{"compound": "oxygen vacancy in an O-rich Mo(110)/m-HfO₂(010)/Mo(110) stack (5.6 additional O per nm²)", "system": "within the monoclinic HfO₂ layer, d = 4.7 Å from the electrode's outermost plane, interface 2, 3 Hf neighbours, 9.4×10¹³ cm^-2", "method": "DFT-r2SCAN", "remark": "one site in one model", "charge state at the electrode Fermi level [e]": 1, "number of electrons donated to the metal gate by the defect, Bader partitioning": 0.38, "shortest distance between Hf atoms across the vacancy [angstrom]": 3.42}
{"compound": "V_O defect in a stack of m-HfO₂(010) sandwiched between TiN(001) electrodes, with added O at an areal density of 3.7 nm⁻²", "system": "within the monoclinic HfO₂ layer, d = 6.7 Å from the electrode's outermost plane, interface 2, 3 Hf neighbours, 9.4×10¹³ cm^-2", "method": "LAK", "remark": "one site in one model", "charge state at the electrode Fermi level [e]": 2, "number of electrons donated to the metal gate by the defect, Bader partitioning": 1.10}
{"compound": "V_O in the a-SiO₂/Mo(110) stack (two Mo(110) electrodes, O excess of 1.8 nm⁻²)", "system": "interface 1, a-SiO₂ side, 5.6 Å from the electrode's surface plane, site bonded to 2 Si, 8.9×10¹³ /cm²", "method": "DFT-HSE06", "remark": "one site in one model", "charge state at the electrode Fermi level [e]": 0.00, "number of electrons donated to the metal gate by the defect, Bader partitioning": -0.08, "shortest distance between Si atoms across the vacancy [angstrom]": 2.44}
{"compound": "oxygen vacancy defect in an amorphous Al₂O₃ capacitor with top and bottom TaN(001) electrodes and 4.8 more oxygen atoms per nm²", "system": "interface 2, a-Al₂O₃ side, 5.7 Å from the electrode's surface plane, site bonded to 3 Al, 8.0×10¹³ /cm²", "method": "DFT-HSE06", "remark": "one site in one model", "charge state at the electrode Fermi level [e]": 0.00, "shortest distance between Al atoms across the vacancy [angstrom]": 2.70}
{"compound": "O vacancy in a stack of monoclinic HfO₂(001) sandwiched between TaN(001) electrodes", "system": "within the monoclinic HfO₂ layer, d = 6.2 Å from the electrode's outermost plane, interface 2, 3 Hf neighbours, 7.5×10¹³ cm^-2", "method": "DFT-HSE06", "remark": "one site in one model", "charge state at the electrode Fermi level [e]": 0.00, "shortest distance between Hf atoms across the vacancy [angstrom]": 3.26}
{"compound": "N-for-O substitution in the TiN(001)/a-Ta₂O₅/TiN(001) stack (excess O: 5.2 nm⁻²)", "system": "interface 1, a-Ta₂O₅ side, 9.9 Å from the electrode's surface plane, site bonded to 2 Ta, 8.6×10¹³ /cm²", "method": "DFT-r2SCAN", "remark": "one site in one model", "charge state at the electrode Fermi level [e]": -1, "number of electrons donated to the metal gate by the defect, Bader partitioning": -0.29, "Bader partial charge of N [e]": -1.42, "nearest-neighbour distance of the N atom (N–Ta) [angstrom]": 1.81}
{"compound": "V_O in the a-HfO₂/W(110) stack (two W(110) electrodes, O excess of 6.2 nm⁻²)", "system": "interface 2, a-HfO₂ side, 8.0 Å from the electrode's surface plane, site bonded to 3 Hf, 8.8×10¹³ /cm²", "method": "LAK", "remark": "one site in one model", "charge state at the electrode Fermi level [e]": 0.00, "number of electrons donated to the metal gate by the defect, Bader partitioning": -0.03}
{"compound": "Al substituting for Hf in a Pt(111)/monoclinic HfO₂(010)/Pt(111) stack", "system": "within the monoclinic HfO₂ layer, d = 10.5 Å from the electrode's outermost plane, interface 2, 7 O neighbours, 9.4×10¹³ cm^-2", "method": "LAK", "remark": "one site in one model; run without spin", "charge state at the electrode Fermi level [e]": -1, "number of electrons donated to the metal gate by the defect, Bader partitioning": -0.42, "Bader partial charge of Al [e]": 2.60}